Simulation summary

Br loss from MoBr4* to give MoBr3* and Br* on the Si-terminated (112) facet of tetragonal-phase MoSi2 already carrying 7.3 H adatoms per nm², in-plane cell area 1.24 nm²
functional: optB88-vdW//rev-vdW-DF2
remark: the same calculation in rev-vdW-DF2 missed its lab check on clean surfaces' barriers; the surface itself rearranges; the layer rearranges into a higher form than its reference, and a lower one may exist
Ea from the adsorbed reactant: 0.06 eV
apparent activation energy relative to the gas-phase reactant: -1.68 eV
ETS(covered) − ETS(clean), both relative to the gas phase: 1.25 eV

α-cristobalite SiO2(101) with 4.9 single silanols per nm², band of the O-H stretch of weakly hydrogen-bonded OH bonded to Si (the higher in wavenumber of 2 such; 2 modes per cell) at the reacting site before the step O-H* + Mo(NtBu)2(NMe2)2 → O-Mo(NtBu)2(NMe2)* + HNMe2, 1.6 nm² cell
functional: r2SCAN+rVV10
remark: such values missed their lab check in r2SCAN+rVV10
mean harmonic wavenumber weighted by IR intensity: 3773 cm^-1
harmonic wavenumber with deuterium substituted for hydrogen: 2748 cm^-1

tetragonal strontium titanate, Mg replacing Ti next to interstitial H, charge -1, Cs symmetry, local vibrational mode: the highest of 3, mainly a stretch of O-H
functional: r²SCAN
remark: the perfect host has unstable modes in r2SCAN; rough, as the stretch pulls hard on its neighbours
H→D isotope shift of the defect's harmonic vibrational frequency: -946.6 cm^-1
H/D wavenumber ratio in the harmonic approximation on deuteration of the defect: 1.373
harmonic isotopic shift on replacing ¹⁶O with ¹⁸O at a site 0.97 Å from the defect's H: -11.6 cm^-1

gaseous InMe2Cl, name: chlorodimethylindium
functional: binary-encounter-Bethe (BEB) theory on G0W0 levels//ωB97X-D3(BJ)
remark: not checked against measurements
total electron-impact ionization cross section Q_ion(70 eV): 14.5 Å²
total electron-impact ionization cross section Q_ion(100 eV): 14.0 Å²
total electron-impact ionization cross section Q_ion(200 eV): 11.1 Å²
total electron-impact ionization cross section Q_ion(500 eV): 6.61 Å²
total electron-impact ionization cross section Q_ion(1000 eV): 4.04 Å²

WC (tungsten carbide) [P-6m2, hexagonal], diffusion of interstitial Br, at the rate-limiting saddle point for three-dimensional migration, Br adjacent to 3 C and 4 W, while at equilibrium Br replaces one C and pushes it off its site
functional: r²SCAN
remark: rough, from a coarse k-mesh
V_rel: 23.3 Å^3

wurtzite CdS [P63mc], Re on Cd's site
functional: HSE06
emission FWHM at 300 K for electron capture in charge state +2: 0.30 eV

MgZnO2 (Pmc21) with Ga on 12.5% of the Mg sites (2.6×10²¹ cm⁻³), ordered alloy, periodic array of neutral dopants, at the undoped r2SCAN lattice, no spin-orbit coupling
functional: LAK on r2SCAN geometries
remark: not checked against measurements
EF relative to the CB edge (undoped host, equal number of excess electrons, jellium countercharge): 1.561 eV

bare Al(111) substrate, ordered monolayer of the alkyne C14H26 (R-C≡CH → RCC* + ½ H2, R = dodecyl)
functional: rev-vdW-DF2
remark: this kind of calculation missed its lab check
most stable coverage by energy per molecule (among 3.63, 4.15 and 4.84): 3.63 molecules/nm²

F-covered Au(100) at a coverage of 11.9 F atoms/nm², starting from the clean surface, removal of one surface atom as AuF2(g), surface area of 1.34 nm² per cell
functional: r2SCAN+rVV10
remark: not checked against measurements; a rebuilt layer, which a real surface needn't reach; an upper bound
energy of removal at the most favourable site found, using surface ligands where any are needed: 2.93 eV

initially bare 4H-SiC(11-20) slab + 14.9 S nm⁻², surface area of 1.07 nm² per cell
functional: r2SCAN+rVV10
remark: a rebuilt layer, which a real surface needn't reach
back bonds broken per computational cell: 15

sublimation Mg2(NiPr2)2(tBu)2(s) → Mg2(NiPr2)2(tBu)2(g), P21/c phase, molecular solid, 4 formula units in each primitive cell
functional: r2SCAN+rVV10//rev-vdW-DF2
remark: the same calculation in rev-vdW-DF2 missed its lab check on differences between like compounds
sublimation energy excluding zero-point and thermal contributions: 140.3 kJ mol⁻¹
heat of sublimation at 298 K (approximated as static energy − 2RT): 135.3 kJ mol⁻¹

atomic F adsorbed on Si-terminated PtSi(011) (axes b < a < c) precovered with 5.7 F per nm², 1.58 nm² cell
functional: rev-vdW-DF2
remark: this method missed its lab check on clean surfaces; the surface itself rearranges; the layer rearranges into a lower form than its reference
binding energy to the surface (negative if bound): -4.65 eV
E_ads − E_ads(clean surface), positive if weaker: 1.05 eV

H/GaN(0001), with the reaction site excluded from the H coverage, reaction GeH4(g) + NH2* → NH(GeH3)* + H2(g) (exchange with a surface group; the two bonds swap partners) at a surface Ga atom, H adatoms at 0.75 per surface atom, one of them on an adjacent Ga, 1.05 nm² cell
functional: r2SCAN+rVV10
remark: the surface rearranged as it relaxed
zero-point vibrational energy correction to Ea, relative to an intermediate: -0.16 eV
zero-point vibrational energy (ZPVE) correction to the TS energy, relative to the separated reactants: -0.09 eV
ZPE shift of the initial-state adsorption energy (before reaction): 0.04 eV
change in zero-point energy from the separated reactants to the separated products: -0.20 eV

amorphous In-Ga oxide (In:Ga = 1:2), O atom (bonded to 4 In; 3.25 Å from the defect) at interstitial H (charge +1; as a hydroxyl; nearest metals Ga at 2.3 Å, In at 2.4 Å, In at 2.6 Å, Ga at 2.7 Å and In at 2.9 Å)
functional: HSE06 on r2SCAN geometries
remark: such values missed their lab check; a learned potential made the glass
¹⁷O quadrupolar coupling constant C_Q: -3.12 MHz

second transition state in the aqueous cleavage of the Si-O bond of Si(OH)3-OB(OH)2 (a cluster model of borosilicate glass) by two HF, 3 further explicit waters, etchant at 1 mol/L, its parts already together, associative path; at this point: H transfer
functional: B3LYP-D4/C-PCM
internuclear distance of the scissile Si–O bond to the leaving group: 1.840 Å
magnitude of the imaginary frequency ν‡: 528 cm^-1

a shorted capacitor of wurtzite ZnO (0001) between MoSi2(110) electrodes, 8 cation planes thick, tetragonal MoSi2 strained to fit the film, abrupt single-domain model, planes counted from the interface that the polarization points away from
functional: r2SCAN+rVV10
remark: not checked against measurements; the electrode is strained by up to 5.6%
plane-resolved DOS at E = EF in cation plane no. 7: 0.012 per eV per cation
plane-resolved DOS at E = EF in cation plane no. 8: 0.076 per eV per cation

wurtzite zinc oxide, Ag replacing Zn, charge -1, defect conc. 1E20 cm-3, w/o free-carrier scattering
functional: HSE06 (partly with r2SCAN force constants) + T-matrix and Boltzmann transport
remark: the same calculation in r2SCAN missed its lab check on dopants that give free carriers
average inverse relaxation time for phonon-defect scattering at 1.5 THz (mass term only): 0.47 ns⁻¹
average inverse relaxation time for phonon-defect scattering at 2 THz (mass term only): 2.1 ns⁻¹
average inverse relaxation time for phonon-defect scattering at 3 THz (mass term only): 22 ns⁻¹
average inverse relaxation time for phonon-defect scattering at 4 THz (mass term only): 15 ns⁻¹

pristine (001) facet of m-HfO2, surface Hf atom (bonded to 6 O; 0.7 Å below the adsorbate-free surface's top heavy atom) beside intact adsorbed Mo(CO)6, areal coverage of 0.95 per square nanometer
functional: HSE06 ΔSCF on r2SCAN+rVV10 geometries
remark: its lab check passed, but had no case like this; the surface is metastable, as it has a lower form; its calibration, in a metal, may not carry over; a bond of the surface opens; less sure for a transition metal in a compound
binding energy Eb of the hafnium 4f7/2 level with respect to the vacuum level of the surface without adsorbates (calibrated to one measured line): 21.65 eV

Zn7MgSe8 [F-43m, cubic], Be replacing Zn, ordered alloy, 24g site with 4-fold Se coordination, mean distance 2.46 Å, atoms exchanged with the pure elemental phases
functional: rev-vdW-DF2 with HSE06 band edges
remark: not checked against measurements
formation energy ΔEf with the Fermi level at the center of the bandgap: -0.13 eV
lowest-formation-energy charge state at midgap: 0.00 e

P42/nmc tetragonal Hf0.75Zr0.25O2, Ca on 3.12% of cation sites, compensating O vacancies on 1.56% of O sites, fully relaxed, single Hf23Zr8CaO63 SQS
functional: r2SCAN+rVV10
remark: this method missed its lab check
energy referenced to the polar Pca21 structure: 45.1 meV per formula unit

H_i in amorphous InGaZnO4 with a low mass density of 5.24 g/cm³, sample mean
functional: DD-PBE0 + transition-state theory with r2SCAN prefactors
remark: a learned potential made the glass; the activation energy is too high, to judge by measurements
log D (base 10, D in cm²/s) for the +1 charge state at 100 °C: -18.0
log D (base 10, D in cm²/s) for the +1 charge state at 200 °C: -14.5
log D (base 10, D in cm²/s) for the +1 charge state at 300 °C: -12.3
log D (base 10, D in cm²/s) for the +1 charge state at 400 °C: -10.8

the reaction SiI3CH3* → SiI2CH3* + I* on Si-terminated Mo5Si3(110)
functional: harmonic transition-state theory on r2SCAN+rVV10//rev-vdW-DF2
remark: the same calculation in rev-vdW-DF2 missed its lab check on barriers; DFT didn't follow the whole path
log10 of the rate constant of the forward reaction in s⁻¹ at 200 °C: 10.5
log10 of the rate constant of the forward reaction in s⁻¹ at 300 °C: 10.9
log10 of the rate constant of the forward reaction in s⁻¹ at 400 °C: 11.2
base-10 logarithm of the per-site reverse rate constant in s⁻¹ at 300 °C and unit coverages: -4.0
log10 of the reactive sticking probability at 300 °C: -0.1

the aqueous cleavage of the Si-O bond of Si(CH2Cl)(CH3)2-OSiH3 (a cluster model of a silylated oxide or low-k film) by HF, 3 further explicit waters, etchant at 1 mol/L, associative path
functional: r2SCAN-D4/SMD//B3LYP-D4
remark: this method missed its lab check
reactant-complex free energy at 25 °C, referenced to the free reactants: 28.7 kJ mol⁻¹
Gibbs energy of the addition intermediate at 25 °C measured from the isolated reactants: 94.4 kJ mol⁻¹
Gibbs free energy of the product complex relative to the separated reactants at 25 °C: 20.5 kJ mol⁻¹

interstitial O near the interfaces of SiO2 on 4H-SiC(0001) and (000-1), a-SiO2 on 4H-SiC(000-1), C face, interface 2, 5.0 Å into the SiO2, neighbours 2 Si at q = 0, 2 Si at q = -2
functional: HSE06
remark: one site in one model; includes a wider rearrangement of the stack; the defect moves or rebonds away from this site; not converged with the cell's size; its depth differs with its charge; this method missed its lab check
U_eff = E(q+1) + E(q−1) − 2E(q) at q = -1: 0.20 eV